## PdN<sub>2</sub>O<sub>6</sub>, neutral vacant N site (VN) in a sheet, supercell of 36 atoms
r²SCAN results
cell spin magnetic moment: 1 μB
maximum atom-resolved spin moment: 0.305 μB

## Ga5AlP4As2 in Pm
r²SCAN results
unit-cell parameter a: 6.766 Å
unit cell dimension b: 3.909 Å
lattice constant c: 9.569 Å
conventional unit cell angle β: 90.02 °

## Mg4Ag3Al in P4/mmm
r2SCAN+rVV10 results
electronic density of states near the Fermi level (within about 0.4 eV): 0.281 states/eV per atom

## Hf<sub>2</sub>N<sub>2</sub>Se in Immm, No. 71
HSE results
unit-cell parameter a: 3.576 Å
unit cell dimension b: 4.113 Å
lattice constant c: 11.91 Å

## Mn-Ga compound MnGa<sub>4</sub> in R-3m, No. 166, Ti replacing Ga (TiGa), 1/24 substitution
GGA-PBEsol results
electronic density of states near the Fermi level (within about 0.4 eV): 0.463 states/eV per atom
electron spin polarization in an energy window around E<sub>F</sub>: -0.74 %
cell spin magnetic moment: 0.181 μB
maximum atom-resolved spin moment: 0.888 μB

## BaScO3 in Pm-3m, Bi substituting for Sc, 1 in 8
r2SCAN+SOC results
electronic density of states near the Fermi level (within about 0.4 eV): 0.863 states/eV per atom

## Pt-Ni compound Pt<sub>3</sub>Ni in Pmmm, No. 47
HSE12 results
electronic density of states near the Fermi level (within about 0.2 eV): 0.477 states/eV per atom
electron spin polarization in an energy window around E<sub>F</sub>: -42.28 %
maximum atom-resolved spin moment: 1.439 μB

## Cs<sub>3</sub>ReO<sub>4</sub> (cesium rhenium oxide) in I-42m, No. 121, (1 0 0) slab, d<sub>slab</sub> = 16.8 Å
MS-B86bl results
remark: doubtful: it includes the strain energy of another functional's geometry
surface energy per unit area: 0.19 J m⁻²

## TaNb4Si3 in C2/c, neutral Nb vacancy, 32-atom cell
r²SCAN results
average outward movement of the atoms coordinating the defect site: -0.002 Å
maximum host-atom displacement: 0.101 Å

## MnIrSi<sub>2</sub> (manganese iridium silicide) in C2/m, No. 12
MACE-MPA-0 (machine-learned potential) results
volume per atom: 11.9 Å3/atom

## La-Ru compound La<sub>3</sub>Ru<sub>2</sub> in R-3c, No. 167, neutral Ar in an interstitial position (Ar<sub>i</sub>), supercell of 30 atoms
r2SCAN+SOC results
remark: doubtful: the cells may differ in a second way, such as a distortion that only some of them made, so their differences needn't come from the stated change
electronic density of states near the Fermi level (within about 0.4 eV): 0.562 states/eV per atom

## U-Ir compound UIr<sub>2</sub> in Fd-3m, No. 227, Y replacing U (YU), 1/8 substitution
HISS results
remark: doubtful
cell spin magnetic moment: 16.7 μB